First-principles data

formula & space group & system & theory & remark & result \\
\hline
IGZO (ZnInGaO$_{4}$) & R3m & phosphorus replacing oxygen, ordered structural model, O site with 3 Ga and 1 Zn nearest neighbors, q = -1 & PBEsol & its small supercell probably lowers the symmetry & distance from P to Ga (the 3 nearest Ga) 2.17 Å; stretching force constant between P and Ga (the 3 nearest Ga) 13.2 eV/Å²; distance from P to In (the nearest In) 2.49 Å; stretching force constant between P and In (the nearest In) 7.2 eV/Å²; distance from P to Zn (the nearest Zn) 2.87 Å; stretching force constant between P and Zn (the nearest Zn) -0.2 eV/Å² \\
thermal ALD cycle RhH(PF$_{3}$)$_{4}$ / purge / O$_{3}$ / purge for Rh on Rh(111) & - & doses: 10 Pa for 2 s then 100 Pa for 10 s, with 5 s purges & a mean-field microkinetic model on r2SCAN+rVV10//rev-vdW-DF2 (worse than guessing on published processes) & this model missed its lab check; the slab's lower magnetic state isn't used & lowest temperature of the ALD window (scanned from 50 to 400 °C) 50 °C; highest temperature of the ALD window (scanned from 50 to 400 °C) 50 °C \\
otherwise H-saturated Si(001)(2×1) & - & reaction Ge2H5* → GeH* + GeH4(g) (elimination from an adsorbed fragment; the group's GeH3 leaves with one of its own H atoms) at the two atoms of one dimer (Ge-Ge2H5 and Ge-H), A = 2.36 nm² per surface cell & ωB97M-V//r2SCAN+rVV10 with a CCSD(T) cluster correction & not checked against measurements & reaction energy (to the separated products) 1.68 eV; reaction energy (to the adsorbed products, before desorption) 1.39 eV; desorption energy of the gaseous product 0.29 eV \\
MoOF$_{2}$* on Mo(111) & - & - & RPBE//rev-vdW-DF2 & the same calculation in rev-vdW-DF2 missed its lab check & adsorption energy (negative if bound) -4.64 eV; formation energy (against Mo(s), HF(g), H2O(g) and H2(g)) -3.75 eV \\
elemental silicon (Si) & - & niobium interstitial, spin-polarized, total moment 3 μB at charge state +2 and 2 μB at charge state +1 & HSE06 & such values missed their lab check & relaxation energy (charge +2, from the geometry of charge +1) 0.08 eV; Huang Rhys factor (charge +2, from the geometry of charge +1) 2.8; effective phonon energy (charge +2, along the +2/+1 configuration coordinate) 28 meV; relaxation energy (charge +1, from the geometry of charge +2) 0.08 eV; Huang Rhys factor (charge +1, from the geometry of charge +2) 2.7; effective phonon energy (charge +1, along the +2/+1 configuration coordinate) 29 meV \\
quartz (silicon(IV) oxide) & P3$_{2}$21 & oxygen–silicon divacancy, charge +1, spin 1/2, about C1 symmetry, nucleus: O with 2 Si at 1.71 to 1.72 Å, part of the defect, 2.93 Å from the atom with the most spin & r2SCAN on HSE06 geometries & this charge is never the stable one; in a test radical the isotropic part was over 25% off the all-electron value & isotropic ¹⁷O hyperfine coupling a -2.58 MHz; axial ¹⁷O hyperfine coupling b (A∥ = a + 2b) -2.02 MHz \\
WC-type ruthenium monoboride & - & - & rev-vdW-DF2 & not checked against measurements & harmonic free energy of formation at 200 °C -0.330 eV/atom; harmonic free energy of formation at 300 °C -0.330 eV/atom; harmonic free energy of formation at 400 °C -0.330 eV/atom \\
c-boron nitride & - & cobalt interstitial, using elemental reference phases for the atomic chemical potentials & rev-vdW-DF2 with HSE06 band edges & a lower state may be missing; not checked against measurements & formation energy with Fermi level in mid gap 12.86 eV; most stable charge with Fermi level in mid gap 1 e \\
formation of MoO(NH)Cl$_{3}$* and Cl* from MoO(NH)Cl$_{4}$* on the Mo/N-terminated β-Mo$_{2}$N(001) slab & - & - & harmonic transition-state theory on optB88-vdW//rev-vdW-DF2 & the same calculation in rev-vdW-DF2 missed its lab check on barriers & log10 of the forward rate constant in s⁻¹ (200 °C) 12.4; log10 of the forward rate constant in s⁻¹ (300 °C) 12.4; log10 of the forward rate constant in s⁻¹ (400 °C) 12.5; log10 of the backward rate constant in s⁻¹ (300 °C, per site at unit coverages) -9.4 \\
the reaction HCHO* → HCO* + H* on Si-terminated C54-TiSi2(111) & - & - & harmonic transition-state theory on rev-vdW-DF2 & this method missed its lab check on barriers & log10 of the forward rate constant in s⁻¹ (200 °C) 4.4; log10 of the forward rate constant in s⁻¹ (300 °C) 5.9; log10 of the forward rate constant in s⁻¹ (400 °C) 7.0; log10 of the backward rate constant in s⁻¹ (300 °C, per site at unit coverages) 7.2; log10 of the reaction probability per collision from the gas (300 °C) 0.0 \\
freestanding ($\bar{1}$11)-oriented monoclinic HfO$_{2}$ (P21/c) thin film with a thickness of 8 cation layers & - & 44 Å² surface cell, 4 × (one O swapped for 2 F) on each of the top and bottom faces & r2SCAN+rVV10 & not checked against measurements & mean bond length of O bound to 3 cations (at the surface) 2.06 Å; mean Bader charge of O bound to 3 cations (at the surface) -1.25 e; mean bond length of O bound to 4 cations (at the surface) 2.19 Å; mean Bader charge of O bound to 4 cations (at the surface) -1.32 e \\
amorphous HfO2 between TiN(001) electrodes with 5.2 more O per nm² & - & Hf atom (bonded to 7 O at 2.05 to 2.40 Å; 2.5 Å from the defect's centre; 3.5 Å into the amorphous HfO2 from the electrode's outer plane) at an O vacancy (2.1 Å into the amorphous HfO2 from the electrode's outer plane) in a stack & r2SCAN ΔSCF & atoms' shifts narrowly missed their lab check; one small model of the interface; the stack has a lower, rebuilt form; a final state screened by an electron from the metal, up to 1 eV under the poorly screened one; the shift's zero is unsure by a few tenths of an eV; the frozen core made Hf's shifts 21% too large in test molecules & core-level Hf 4f binding-energy shift (relative to the mean line 3 to 5.5 Å from the metal in the amorphous HfO2 without the defect) 0.50 eV \\
bare W(110) surface & - & reaction B2H6 → H* + B2H5* (dissociative adsorption), A = 1.13 nm² per surface cell & r2SCAN+rVV10 & this method missed its lab check on barriers; a higher saddle may lie on the way; a lower path may exist; other bonds change too; the saddle covers only a later part of the step & activation barrier (from the start of the path) 0.03 eV; transition-state energy (relative to the separated reactants) -1.56 eV; reverse barrier 0.83 eV \\
Al$_{2}$Cl$_{6}$ on the bare copper (111) surface & - & coverage 1.14 × 10¹⁴ cm⁻², molecular state & rev-vdW-DF2 & partly dissociated, with a bond stretched by over 18%; at best metastable, as a reacted form is lower in r2SCAN+rVV10 & shortest bond from adsorbate Al to surface Cu 2.54 Å \\
gaseous W(PH3) & - & name: (phosphine)tungsten & B2GP-PLYP-D3(BJ)//ωB97X-D3(BJ) & a ground state's spin is unsure; the neutral has a lower form & electronic energy of the septet relative to the quintet 0.11 eV \\
gas-phase ion-pair dissociation e⁻ + RuFCl$_{2}$ → RuFCl⁺ + Cl⁻ + e⁻ & - & - & B2GP-PLYP-D3(BJ)//ωB97X-D3(BJ) & not checked against measurements; an electronic state is unsure & thermochemical threshold energy at 0 K 8.87 eV \\
interstitial nitrogen at the (112)/[1$\bar{1}$0] symmetric tilt boundary in WSi$_{2}$ (C11b structure) & - & solute concentration at the boundary of 1 atom/0.82 nm² & r2SCAN & not checked against measurements & Rice-Wang change in the work of separation per solute atom (negative if embrittling) (solute left where the cleavage finds it) -2.05 eV; change in the work of separation per area (solute left where the cleavage finds it) -0.40 J/m²; free-surface segregation energy from an interstitial site in bulk WSi2 (negative if bound) (solute left where the cleavage finds it) -3.59 eV \\
[1$\bar{2}$10](30$\bar{3}$2) STGB of hcp Ru & - & - & RPBE & not checked against measurements & work of separation 4.18 J/m² \\
bixbyite diindium trioxide & Ia$\bar{3}$ & rhodium replacing indium, In site with S$_{6}$ symmetry, neutral charge state, defect concentration 1 × 10²⁰ cm⁻³ & PBEsol (partly with r2SCAN force constants) + T-matrix and Boltzmann transport & the same calculation in r2SCAN missed its lab check & mean phonon-defect scattering rate from the force-constant change alone (0.5 THz) 0.012 ns⁻¹; mean phonon-defect scattering rate from the force-constant change alone (1 THz) 0.15 ns⁻¹; mean phonon-defect scattering rate from the force-constant change alone (1.5 THz) 0.67 ns⁻¹; mean phonon-defect scattering rate from the force-constant change alone (2 THz) 2.1 ns⁻¹; mean phonon-defect scattering rate from the force-constant change alone (3 THz) 22 ns⁻¹; mean phonon-defect scattering rate from the force-constant change alone (4 THz) 33 ns⁻¹ \\
amorphous InGaZnO_x (In/Ga/Zn molar ratio 3/1/1) & - & O atom (bonded to 3 In; 1.73 Å from the defect) at interstitial H (charge -1; as a hydroxyl; nearest metals In at 2.4 Å, In at 2.5 Å, In at 2.9 Å, Ga at 2.9 Å and Ga at 3.3 Å) & r2SCAN & such values missed their lab check; a learned potential made the glass; metals trap two of the electrons, and in HSE06 such forms are almost never as stable as charge +1; the sign means little, as η is near 1 & quadrupole coupling C_Q of ¹⁷O 1.43 MHz; field-gradient asymmetry η 0.99 \\
electron-attachment-induced dissociation of gaseous ZnI into I⁻ and a neutral zinc atom & - & - & B2GP-PLYP-D3(BJ)//ωB97X-D3(BJ) & not checked against measurements & thermochemical threshold energy at 0 K -1.83 eV \\
interstitial O at the coincidence interface of B20 CoSi(001) with two sheets of graphene & - & one solute atom per 0.77 nm², matched at 4:15 surface cells, rotated by 15°, graphene strained by 0.8% and -3% & RPBE+D4 & the same calculation in r2SCAN missed its lab check; an idealized interface, with no sites tried inside the graphene; the interface was relaxed in a higher electronic state; the host has moments that may be an artifact & Rice-Wang change in the work of separation per solute atom (negative if embrittling) (solute on the CoSi fracture surface) -0.32 eV \\
amorphous In-Ga-Zn oxide (In:Ga:Zn = 3:1:2) & - & O atom (bonded to 2 In, 1 Ga and 1 Zn; 2.92 Å from the defect) at interstitial H (charge -1; as a hydroxyl; nearest metals In at 2.7 Å, In at 2.8 Å, In at 2.8 Å, Ga at 2.9 Å and Zn at 3.3 Å) & LAK on r2SCAN geometries & such values missed their lab check; a learned potential made the glass; it may ionize in a larger cell; metals trap two of the electrons, and in HSE06 such forms are almost never as stable as charge +1 & quadrupole coupling C_Q of ¹⁷O -2.32 MHz \\
beta-gallium sesquioxide & C2/m & pair made of fluorine replacing oxygen and a gallium vacancy, charge 0, spin 1, on the Ga site with 4 O at a mean 1.84 Å and the O site with 3 Ga at a mean 1.91 Å, about C1 symmetry, nucleus: Ga with 4 O at 1.83 to 1.87 Å, 3.53 Å from the atom with the most spin & HSE06 & the isotropic part lacks core polarization & principal ⁶⁹Ga hyperfine value (smallest in size) -25.1 MHz; principal ⁶⁹Ga hyperfine value (middle in size) -26.6 MHz; principal ⁶⁹Ga hyperfine value (largest in size) -26.9 MHz \\